Calculated properties

When Sn-site Ga (site 2 of 2) in Sn3Si5 in P-4m2 (on 1 of 12 sublattice sites) is calculated with HSE (remark: doubtful: it includes the strain energy of another functional's geometry), the energy of substitution is 0.21 eV.
When vanadium-site Mo in L12 VCo3 (on 1 of 8 sublattice sites) is calculated with r2SCAN+SOC, the energy of substitution is 0.80 eV.
When Sn-site Ge (site 1 of 2) in BaSrSn2Se4 in P2/m (on 1 of 8 sublattice sites) is calculated with HSE (remark: doubtful: it includes the strain energy of another functional's geometry), the energy of substitution is 0.61 eV.
We ran GGA-PBEsol on Te-site Bi (site 2 of 3) in Zn3SeTe2 in Pmm2 (on 1 of 8 sublattice sites) and found that its energy of substitution is 1.80 eV.
When N-site O (next to 5 Ti and 1 Zr) in ZrTi2Nb2N5 in I4mm (on 1 of 25 sublattice sites) is calculated with MACE-MPA-0 (machine-learned potential), the energy of substitution is -1.83 eV.
We ran r²SCAN on Co-site As in Co3Si in P63/mmc (on 1 of 18 sublattice sites) and found that its energy of substitution is 0.68 eV.
We ran HSE on K-site Rb in C14 Laves phase KAg2 (on 1 of 12 sublattice sites) and found that its energy of substitution is 0.23 eV.
When Al-site Co in Al2O3 in Pbcn (on 1 of 16 sublattice sites) is calculated with GGA-PBEsol, the energy of substitution is 5.23 eV.
We ran GGA-PBEsol on Pd-site Ag in PdNi2Sn in P4/mmm (on 1 of 8 sublattice sites) and found that its energy of substitution is 0.89 eV.
We ran PET-OMat-S (machine-learned potential) on Zn-site Hg in Cd3ZnSe3Te in Pm (on 1 of 4 sublattice sites) and found that its energy of substitution is 0.91 eV.
When Zn-site Au in CdHgZn2S4 in P-42m (on 1 of 8 sublattice sites) is calculated with GGA-PBEsol, the energy of substitution is 2.50 eV.
When Se-site Te (6-fold site) in rhombohedral Bi2Se3 in R-3m (on 1 of 21 sublattice sites) is calculated with r2SCAN+D3(BJ), the energy of substitution is 0.57 eV.
We ran r²SCAN on Rh-site Ir in CuRhSiS4 in Imma (on 1 of 4 sublattice sites) (remark: doubtful) and found that its energy of substitution is 0.27 eV.
We ran HSE on W-site Ru in WAl5 in P6322 (on 1 of 6 sublattice sites) and found that its energy of substitution is -0.92 eV.
When Al substituting for Ga (4-fold site) in Sr2Zn4Ga3Ge in C222 (1 in 9) is calculated with GGA-PBEsol, the energy of substitution is 0.19 eV.
We ran MACE-MPA-0 (machine-learned potential) on Ba-site Ca in Ba2IrO4 in I4/mmm (on 1 of 10 sublattice sites) and found that its energy of substitution is 0.03 eV.
When Co-site Ru in TiCo2Al5 in I4/mmm (on 1 of 8 sublattice sites) is calculated with SevenNet-0 (machine-learned potential), the energy of substitution is 0.03 eV.
We ran r2SCAN+D3(BJ) on S-site Cl in Zn3SSe2 in Cc (on 1 of 6 sublattice sites) (remark: doubtful: it includes the strain energy of another functional's geometry) and found that its energy of substitution is 2.06 eV.
We ran vdW-DF-cx on Se-site Br in a sheet of Pd2Te2SeS (on 1 of 4 sublattice sites) (remark: doubtful: it includes the strain energy of another functional's geometry) and found that its energy of substitution is -0.01 eV.
When Mn-site Al in HMnNiO3 in Cmc21 (on 1 of 4 sublattice sites) is calculated with HSE, the energy of substitution is -2.75 eV.
We ran optB88-vdW on Al-site Zn in Al2C in P63/mmc (on 1 of 36 sublattice sites) (remark: doubtful: it includes the strain energy of another functional's geometry) and found that its energy of substitution is 1.20 eV.
When As-site Ge (next to 4 Ga) in Ga4BAs5 in I-4 (on 1 of 15 sublattice sites) is calculated with HSE (remark: doubtful: it includes the strain energy of another functional's geometry), the energy of substitution is 1.82 eV.
We ran LDA on Au substituting for Ru in RuSn2 in I4/mcm (1 in 8) (remark: doubtful: it includes the strain energy of another functional's geometry) and found that its energy of substitution is -0.13 eV.
We ran GGA-PBEsol on Al-site Zn (next to 6 Al, 3 Hf and 3 Nb) in Hf3NbAl2C2 in P3m1 (on 1 of 8 sublattice sites) and found that its energy of substitution is 0.81 eV.
We ran r2SCAN+D3(BJ) on Ge substituting for As (next to 4 In) in In3AlP3As in R3m (1 in 6) and found that its energy of substitution is 1.46 eV.
When Si-site Au in MgSiO3 ilmenite (on 1 of 8 sublattice sites) is calculated with HSE (remark: doubtful: two programs disagree under PBEsol), the energy of substitution is 11.06 eV.
When N-site S (site 1 of 4) in HfTi5N4O6 in Cm (on 1 of 12 sublattice sites) is calculated with r²SCAN (remark: doubtful), the energy of substitution is 1.18 eV.
When Si substituting for Al (next to 6 Al and 8 Ru) in Ru3PtAl4 in Pmmm (1 in 16) is calculated with r²SCAN, the energy of substitution is -0.19 eV.
We ran GGA-PBEsol on Ta substituting for Ti in TiNbAlC in P-3m1 (1 in 8) (remark: doubtful) and found that its energy of substitution is 0.11 eV.
We ran GGA-PBEsol on Si-site Li in β-Si3N4 (on 1 of 18 sublattice sites) (remark: doubtful) and found that its energy of substitution is 7.40 eV.
When B substituting for Si (site 7 of 7) in Si in P2221 (1 in 36) is calculated with LDA (remark: doubtful: it includes the strain energy of another functional's geometry), the energy of substitution is 1.06 eV.
We ran GGA-PBEsol on Cu substituting for Fe in Sr3CaFe4O12 in P4/mmm (1 in 8) (remark: doubtful) and found that its energy of substitution is 2.92 eV.